{"compound": "Bi₂Fe₂Al₂O₉ (bismuth iron aluminum oxide)", "space_group": "Pbam, #55", "method": "r2SCAN+U", "average volume per atom [Å³ per atom]": 13.0}